First-principles data

orthorhombic HfPdSb (space group Pnma) was studied in MS-PBEl, where its DOS near E<sub>F</sub> (about ±0.4 eV) equals 0.415 states/eV per atom.